DFT results

When InGaZnO4 (R3m) doped with tungsten to 7.7×10²⁰ atoms/cm³ (6.25% of the indium sites) (crystal with Ga and Zn in separate layers, periodic array of neutral dopants, at the undoped r2SCAN lattice, site symmetry 3m, no spin-orbit coupling) is calculated with TASK on r2SCAN geometries (remark: not checked against measurements; dopant states pin the Fermi level, so the carrier count is an estimate), the share of the conduction band edge on W is 9.5 % and the spin splitting of the conduction band edge (minority minus majority) is 0.100 eV.
We ran TASK on r2SCAN geometries on SnO2 (P42/mnm) with W on 3.12% of the Sn sites (8.6×10²⁰ cm⁻³) (periodic array of neutral dopants, at the undoped r2SCAN lattice, no spin-orbit coupling) (remark: not checked against measurements; dopant states pin the Fermi level, so the carrier count is an estimate) and found that its share of the conduction band edge on W is 1.0 % and its spin splitting of the conduction band edge (minority minus majority) is 0.011 eV.
When heavily doped β-Ga2O3 (C2/m) in which W occupies 1.67% of the Ga positions (N_W = 6.3×10²⁰ cm⁻³) (dopants: neutral and periodic, site neighbors: 6 O, lattice: undoped r2SCAN, site symmetry: m, SOC: off) is calculated with TASK on r2SCAN geometries (remark: not checked against measurements), the share of the conduction band edge on W is 2.9 % and the spin splitting of the conduction band edge (minority minus majority) is 0.008 eV.
When SnO2 (P42/mnm) with W on 4.17% of the Sn sites (1.1×10²¹ cm⁻³) (periodic array of neutral dopants, at the undoped r2SCAN lattice, no spin-orbit coupling) is calculated with HSE06 on r2SCAN geometries (remark: not checked against measurements; dopant states pin the Fermi level, so the carrier count is an estimate), the share of the conduction band edge on W is 1.6 % and the spin splitting of the conduction band edge (minority minus majority) is 0.001 eV.